{"formula": "La3Ni3Sb4", "sg": "I-43d", "xc": "DFT-r2SCAN", "mean atoms-in-molecules (AIM) basin volume for La [Å³]": 21.7, "mean atoms-in-molecules (AIM) basin volume for Ni [Å³]": 16.1, "mean atoms-in-molecules (AIM) basin volume for Sb [Å³]": 30.0}
{"formula": "NaLi3GeO4", "sg": "I4_1/a", "xc": "DFT-r2SCAN", "mean atoms-in-molecules (AIM) basin volume for Na [Å³]": 8.9, "mean atoms-in-molecules (AIM) basin volume for Li [Å³]": 3.0, "mean atoms-in-molecules (AIM) basin volume for Ge [Å³]": 8.0, "mean atoms-in-molecules (AIM) basin volume for O [Å³]": 17.6}
{"formula": "ZrHSeBr", "sg": "R3m", "xc": "r²SCAN+rVV10", "mean atoms-in-molecules (AIM) basin volume for Zr [Å³]": 12.3, "mean atoms-in-molecules (AIM) basin volume for H [Å³]": 5.7, "mean atoms-in-molecules (AIM) basin volume for Se [Å³]": 29.4, "mean atoms-in-molecules (AIM) basin volume for Br [Å³]": 28.9}
{"formula": "Na3Zn4F12", "sg": "Im-3", "xc": "DFT-r2SCAN", "mean atoms-in-molecules (AIM) basin volume for Na [Å³]": 8.3, "mean atoms-in-molecules (AIM) basin volume for Zn [Å³]": 8.0, "mean atoms-in-molecules (AIM) basin volume for F [Å³]": 14.1}
{"formula": "Ba3TaO6", "sg": "C2/m", "xc": "DFT-r2SCAN", "mean atoms-in-molecules (AIM) basin volume for Ba [Å³]": 24.3, "mean atoms-in-molecules (AIM) basin volume for Ta [Å³]": 9.0, "mean atoms-in-molecules (AIM) basin volume for O [Å³]": 15.5}
{"formula": "Mg5Zn4Ga", "sg": "P4/mmm", "xc": "DFT-r2SCAN", "mean atoms-in-molecules (AIM) basin volume for Mg [Å³]": 6.4, "mean atoms-in-molecules (AIM) basin volume for Zn [Å³]": 28.4, "mean atoms-in-molecules (AIM) basin volume for Ga [Å³]": 30.4}
{"formula": "Sn(AsO4)(OH)", "sg": "P-1", "xc": "DFT-r2SCAN", "mean atoms-in-molecules (AIM) basin volume for Sn [Å³]": 9.7, "mean atoms-in-molecules (AIM) basin volume for H [Å³]": 2.0, "mean atoms-in-molecules (AIM) basin volume for As [Å³]": 7.5, "mean atoms-in-molecules (AIM) basin volume for O [Å³]": 16.0}
{"formula": "Sr2Ni(BO3)2", "sg": "C2/m", "xc": "r²SCAN+U", "mean atoms-in-molecules (AIM) basin volume for Sr [Å³]": 15.6, "mean atoms-in-molecules (AIM) basin volume for Ni [Å³]": 8.9, "mean atoms-in-molecules (AIM) basin volume for B [Å³]": 1.6, "mean atoms-in-molecules (AIM) basin volume for O [Å³]": 13.5}